non-crystalline InGaZnO4, O atom (bonded to 3 In; 3.11 Å from the defect) (the higher in coupling of 2 such) at an O vacancy holding one H (charge -1; as H on metal; the missing O was bonded to 1 In, 1 Ga and 1 Zn; nearest metals In at 1.5 Å, Ga at 1.6 Å, Ga at 2.6 Å, Ga at 3.5 Å and Ga at 3.6 Å) by LAK on r2SCAN geometries (remark: such values missed their lab check; a learned potential made the glass; the structure isn't a minimum in HSE06; metals trap two of the electrons, and in HSE06 such forms are almost never as stable as charge +1) => nuclear quadrupole coupling constant C_Q of ¹⁷O 4.66 MHz